crystal, space group, case, functional, remark, result
Zn4Si3GeO12, P-1, -, DFT-HSE06, -, volume 8.5 Å³/atom
Co1 Pt6 W1, Fmmm, -, DFT-r2SCAN, -, density of states within about 0.2 eV of the Fermi level 0.577 states/eV per atom; spin polarisation near the Fermi level 0.66 %; largest spin moment on one atom 2.178 μB
Ga6 Ir1 Se1 Te1, P-62m, -, DFT-r2SCAN, -, energy relative to the P-62c order 1.222 meV/atom
Ba2 O6 Pb1 Zr1, P4/mmm, -, DFT-PBEsol, doubtful, static dielectric constant 66.9
Fe5 Mn2 Ti1, I4/mmm, at 10 gigapascals, PBEsol+DMFT, -, largest lasting moment of a d shell in the paramagnet 0.608 μB; largest instantaneous moment of a d shell 2.029 μB; mass enhancement of the quasiparticles 1.787
Ni5PtCu10, Cmmm, -, EAM (force field), without LO-TO splitting, highest zone-center phonon frequency 296 cm-1
Ba1 O9 Sb7, P4/mmm, -, BEEF-vdW, -, density of states within about 0.4 eV of the Fermi level 0.151 states/eV per atom
bcc indium, -, -, DFT-PBEsol, -, density of states within about 0.2 eV of the Fermi level 0.456 states/eV per atom; mean Fermi velocity 15.00 10⁵ m/s; elastic constant C11 42.94 GPa; elastic constant C12 43.63 GPa; elastic constant C44 12.97 GPa
Co3Ni, R-3m, +1.5% biaxial strain in the (0001) plane, DFT (LDA), -, density of states within about 0.2 eV of the Fermi level 1.200 states/eV per atom; mean Fermi velocity 2.811 10⁵ m/s; spin polarisation near the Fermi level -71.09 %; largest spin moment on one atom 1.566 μB
TaAl2, Pnma, -, DFT-PBEsol, -, volume 15.9 Å³/atom
Cu1 Ni6 Ru1, P4/mmm, -, DFT-r2SCAN, -, transverse speed of sound in a polycrystal 3.088 km/s; elastic Debye temperature 460.2 K
ZnNi2Br6, P-31m, on the lattice of CdNi2Br6, HLE16, -, mean electron effective mass 2.10 m_e